Compound	Symmetry	System	Method	Remark	Result
aqueous cleavage of the Si-O bond of Si(OH)2-O in the ring Si(OH)2O(SiH2O)4 (a cluster model of SiO2) by H3PO4	-	associative attack at 1 molar etchant, with 3 more water molecules included explicitly	ωB97M-V/SMD//B3LYP-D4	this method missed its lab check	contribution of the gas-phase electronic energy to Δ‡G at T = 25 °C -79.9 kJ mol⁻¹; ΔΔG‡_solv (continuum model, 25 °C) 71.8 kJ mol⁻¹; ΔZPVE term in ΔG‡ (25 °C) 5.9 kJ mol⁻¹; thermal correction to ΔH‡ at 25 °C (ZPE not included) -5.3 kJ mol⁻¹; entropic contribution (−TΔS‡) to the Gibbs free energy of activation at 25 °C 72.0 kJ mol⁻¹
amorphous multicomponent oxide with In, Ga and Zn cations in a mole ratio of 1:2:1	-	O atom (bonded to 1 In, 2 Ga and 1 Zn at 1.85 to 2.42 Å), defect-free quenched configuration #4	LAK on r2SCAN geometries	such values missed their lab check; a learned potential made the glass	¹⁷O QCC (C_Q) -3.29 MHz
W2N	I41/amd	randomly placed Al atoms on W sites, 3.1 per 100 lattice sites, or 5% of the W sites, atoms at rest, averaged over directions	r2SCAN + Kubo-Greenwood on PBEsol geometries	not checked against measurements	residual (zero-temperature) resistivity 59.4 micro-ohm cm; residual resistivity per unit defect concentration 19 μΩ cm per % of sites
bilayer of a-Al$_2$O$_3$ on top of a-SiO$_2$	-	Al atom (bonded to 1 H at 1.62 Å and 3 O at 1.71 to 1.81 Å; bonded to the added H; at the interface) at interstitial H (charge -1; 0.3 Å into the amorphous SiO2 from the interface) in a stack	HSE06 ΔSCF	atoms' shifts narrowly missed their lab check; one small model of the interface; includes a wider rearrangement of the stack; atoms move off their sites; the frozen core made Al's shifts 12% off in test molecules	ΔBE (Al 2p, same atom, with defect minus without) -1.24 eV
Al/Co-terminated CoAl(110): AlH(N(CH$_3$)$_3$)* -> AlH* + N(CH$_3$)$_3$*	-	-	harmonic transition-state theory on RPBE//rev-vdW-DF2	further bonds break past the saddle	log10 of the forward rate coefficient in s⁻¹ at 200 °C 3.0; log10 of the forward rate coefficient in s⁻¹ at 300 °C 5.1; log10 of the forward rate coefficient in s⁻¹ at 400 °C 6.5; log10 k$_b$ (s⁻¹ per site, unit coverages) at 300 °C 10.5
zirconium disilicide (ZrSi$_2$)	Cmcm	C incorporated on the Si sublattice ($\mathrm{C_{Si}}$), Si 4c site with nearest-neighbor Si at 2.39 Å	PBEsol	not checked against measurements	formation energy relative to the most stable C site in the extreme Zr-rich limit, where a native defect has zero formation energy 0.00 eV; formation energy relative to the most stable C site in the extreme Si-rich limit, where a native defect has zero formation energy 1.21 eV; formation energy above that of the most favorable C site, for chemical potentials at the middle of their allowed range 0.00 eV
the aqueous reaction H2O2 + Si(OH)3(OSi(OH)3) → Si(OH)3(OOH) + Si(OH)4	-	undissociated molecules at 1 mol/L in pure water, no explicit solvent	DLPNO-CCSD(T)/CBS//B3LYP-D4 plus ωB97M-V/SMD solvation	checked against only a few measurements	G(products) − G(reactants) at 25 °C 24.5 kJ mol⁻¹
Rh	Fm-3m	Ir on Rh's site at the coherent twin boundary on (111)	PBEsol on r2SCAN geometries	not checked against measurements	ΔE$_{seg}$ (site adjacent to the fault plane, nearest position, negative = segregation favored) 0.011 eV; segregation energy at the lowest-energy site near the fault (negative = bound) -0.005 eV
amorphous InGaO_x (In/Ga = 2/1)	-	In atom (bonded to 5 O; to 6 O without the defect; 2.60 Å from the defect) at an O vacancy holding one H (charge +1; as H on metal; the missing O was bonded to 3 In and 1 Ga; nearest metals In at 2.1 Å, Ga at 2.1 Å, In at 2.4 Å, In at 2.6 Å and In at 3.3 Å)	HSE06 on r2SCAN geometries	such values missed their lab check, which had only other elements; a learned potential made the glass	QCC C_Q for In-115 -221 MHz
gas-phase fragmentation [Bi(NH$_2$)]⁺ → Bi⁺ + NH$_2$	-	-	ωB97M-V//ωB97X-D3(BJ)	not checked against measurements; an atom's spin-orbit lowering may be too small	dissociation energy (T = 0 K) 1.96 eV
hydrogenated amorphous silicon carbonitride (SiCN:H) with 39% H (modelled as Si36N22C28H54)	-	reaction Si-H + NH3 → Si-NH2 + H2 of one molecule with one Si-H bond, at one 1.5 Å bond picked for a low transition state, with the attacked Si bonded to 2 H, 1 N and 1 C, and the leaving H to 1 Si	r2SCAN+rVV10	this method missed its lab check on reaction energies; the glass is a bond-switching model	final-state energy relative to the free reactant molecule and pristine glass (by-product in the gas phase, negative if exoergic) -0.53 eV
gallium antimonide (GaSb)	-	Mo incorporated on the Ga sublattice ($\mathrm{Mo_{Ga}}$)	HSE06	-	upper limit of the stable charge-state range 1 e; lowest stable charge state q -1 e
HfF$_4$ in the amorphous phase	-	ligand transfer F* + AlCl(CH3)2 → Cl* + AlF(CH3)2, which hands Cl to a top Hf atom (originally bonded to 6 F), lateral cell area of 1.39 nm²	r2SCAN+rVV10	not checked against measurements; one site of one small amorphous model	ΔE$_{rxn}$ (separated reactants → separated products) -0.03 eV; ΔE from separated reactants to adsorbed products, prior to desorption -1.56 eV; energy to desorb the gaseous product 1.53 eV
Si(100)-(2×1), with one H on each dimer atom	-	reaction Si-H* + BuSH → Si-SBu* + H2 (BuSH = butanethiol), 1.18 nm² cell	ωB97M-V//r2SCAN+rVV10	r2SCAN+rVV10 missed its lab check on barriers	ΔE‡ (from the adsorbed state) 2.01 eV; transition-state level, with the zero of energy at the separated reactants 1.53 eV
loss of one O atom from adsorbed CO$_2$ to the surface, forming CO* and O*, on Si-terminated TaSi$_2$(10-12)	-	-	harmonic transition-state theory on RPBE//rev-vdW-DF2	the surface itself rearranges; the reactant is unbound in this method, so this means little	log10 of the forward rate coefficient in s⁻¹ at 200 °C 11.7; log10 of the forward rate coefficient in s⁻¹ at 300 °C 12.2; log10 of the forward rate coefficient in s⁻¹ at 400 °C 12.5
gaseous Sb(OEt)	-	name: ethoxoantimony	B2GP-PLYP-D3(BJ)//ωB97X-D3(BJ)	the singlet is spin-contaminated, so the true gap is probably about twice this	singlet–triplet splitting ΔE$_{ST}$ (singlet minus triplet, no ZPE) 0.28 eV
gaseous MoCp(OH)	-	name: (cyclopentadienyl)(hydroxo)molybdenum	r2SCAN-D4//ωB97X-D3(BJ)	the singlet is spin-contaminated, so the true gap is probably about twice this	singlet–triplet splitting ΔE$_{ST}$ (singlet minus triplet, no ZPE) 0.25 eV
gas-phase negative ion formation via e⁻ + CH$_3$I → CH$_3$⁻ + I	-	-	PBE0-D3(BJ)//ωB97X-D3(BJ)	not checked against measurements	thermochemical reaction threshold ΔE(0 K) 2.45 eV
RuOCp adsorbed on Ru(10-11)	-	-	r2SCAN+rVV10//rev-vdW-DF2	the same calculation in rev-vdW-DF2 missed its lab check	formation energy w.r.t. Ru(s) + CH$_4$(g) + H$_2$O(g) + H$_2$(g) 4.57 eV
aqueous [Co(HO$_2$)$_2$(H$_2$O)$_3$] complex	-	trigonal bipyramidal, quartet, ligand bound by 2 O, protonated at O ×2; ligand, in any protonation state: peroxide	B3LYP-D4/C-PCM with no outer waters	-	Co-O(ligand) coordination bond length 1.927 Å; shortest Co–O(water) distance 2.074 Å; length of the longest cobalt–water bond 2.208 Å
amorphous multicomponent oxide with In, Ga and Zn cations in a mole ratio of 10:1:1	-	O atom (bonded to 3 In and 1 Zn; 2.82 Å from the defect) at interstitial H (charge -1; as a hydroxyl; nearest metals Zn at 2.3 Å, Ga at 2.4 Å, In at 2.6 Å, In at 2.6 Å and In at 2.9 Å)	r2SCAN	such values missed their lab check; a learned potential made the glass; it may ionize in a larger cell; metals trap two of the electrons, and in HSE06 such forms are almost never as stable as charge +1; includes a lasting rearrangement of the glass	¹⁷O QCC (C_Q) 2.59 MHz; EFG tensor asymmetry 0.48
a-InGaZnO$_4$ model prepared by cooling at 270 K/ps	-	In atom (bonded to 6 O; 2.08 Å from the defect) at an O vacancy holding one H (charge +1; as H on metal; the missing O was bonded to 1 In, 1 Ga and 2 Zn; nearest metals Ga at 1.9 Å, Zn at 2.0 Å, In at 2.1 Å, Zn at 2.6 Å and Ga at 3.5 Å)	HSE06 on r2SCAN geometries	such values missed their lab check, which had only other elements; a learned potential made the glass	QCC C_Q for In-115 285 MHz
tungsten (W)	Im-3m	Br in an interstitial position ($\mathrm{Br_{i}}$), lowest-energy site, Br coordinated by 5 W, host W pushed off lattice sites	r2SCAN	-	q$_{Bader}$(Br) -0.82 e; Br Bader volume 14.4 Å³
hydroxylated monoclinic HfO2(001), with 7.6 bridging OH per nm²	-	reaction O-Hf(NEtMe)3* + H2O → O-Hf(NEtMe)2(OH)* + HNEtMe (co-reactant's ligand exchange; following O-H* + Hf(NEtMe)4 → O-Hf(NEtMe)3* + HNEtMe; the grafted Hf is bonded to two O and one OH of the surface), 1.06 nm² cell	ωB97M-V//r2SCAN+rVV10	not checked against measurements	reactant adsorption energy (negative if bound) -0.98 eV; ΔE$_{rxn}$ from the separated reactants to the separated products -0.40 eV; ΔE$_{rxn}$ from the separated reactants to the separated products, at the most favourable site found -1.10 eV; energy of the adsorbed products relative to the separated reactants, before desorption -1.20 eV; desorption energy of the volatile product 0.81 eV
SiH$_4$/Ge(100)-(2×1)-Cl (one Cl bonded to each dimer atom)	-	intact molecule, surface coverage 0.78 nm^-2	HSE06-D3//r2SCAN+rVV10	not checked against measurements	adsorption energy E$_{ads}$ (negative = exothermic) -0.18 eV
Cu substituting for Ta in amorphous TaB$_2$	-	sample mean, one value per site	r2SCAN	not checked against measurements; a learned potential made the glass	E$_{sub}$ (vs. bulk Cu and bulk Ta) 2.03 eV
Ir(111), with a quarter layer of O in fcc hollows (2×2)	-	etch step HF(g) → F (on 1 Ir) + H (on 1 O) (HF splitting its H-F bond, starting over Ir and O), 1.02 nm² cell	rev-vdW-DF2//r2SCAN+rVV10	not checked against measurements	ΔE‡ relative to the adsorbed state 0.18 eV; relative energy of the transition state, with the separated reactants as zero -0.07 eV; reverse activation barrier, E$_a$,rev 0.31 eV; overall barrier (largest rise from any state to a later one) 0.18 eV
wurtzite Al0.83Sc0.17N with Y on 16.7% of the cation sites	-	stress-free, one quasi-random Al32Sc8Y8N48 cell	LDA	the same calculation in r2SCAN+rVV10 missed its lab check	high-frequency dielectric constant perpendicular to the c axis 5.51; high-frequency dielectric constant parallel to the c axis 5.68
single ruthenium adatom at the B-type step edge, with its triangular microfacet, on platinum (111)	-	-	RPBE	the same calculation in r2SCAN+rVV10 missed its lab check on barriers	activation energy for adatom hopping on the upper terrace 0.204 eV; activation energy for adatom hopping along the foot of the step 0.553 eV; E$_a$ for step descent by hopping (initial state at the upper step edge) 0.561 eV; additional step-edge barrier for hopping down, taken as descent saddle energy minus terrace saddle energy 0.285 eV; step-descent barrier by exchange, from the upper step edge 0.331 eV; Schwoebel barrier for exchange at the step edge (descent saddle less terrace saddle) 0.055 eV
reaction Mo((CH3)3CNH)((CH3)3CN)(NH3)* → Mo((CH3)3CN)2(NH3)* + H* on Mo/N-terminated β-Mo2N(001)	-	-	rev-vdW-DF2	this method puts whole depositions too far uphill; the program warned about an electronic state	reaction energy with each species adsorbed separately -0.17 eV
gaseous Ge2	-	name: digermanium	ωB97X-D3(BJ)	-	zero-point energy 0.021 eV; harmonic wave number ν̃_harm 334 cm⁻¹
Nb$_3$AsTe$_3$	P6$_3$/m	structure optimized with r2SCAN	r2SCAN+SOC	-	a-axis ρ₀λ figure of merit in the constant-mean-free-path approximation 101 ×10⁻¹⁶ Ω m²; ρλ along the c axis at constant λ 29.1 ×10⁻¹⁶ Ω m²; ρ$_{0λ}$ from the directionally averaged conductivity in the constant-mean-free-path approximation 55.5 ×10⁻¹⁶ Ω m²